Simulation summary

r²SCAN gives V$_2$CrRh (P4/mmm) an average Bader volume per V atom of 10.6 Å^3, an average Bader volume per Cr atom of 13.3 Å^3 and an average Bader volume per Rh atom of 18.2 Å^3.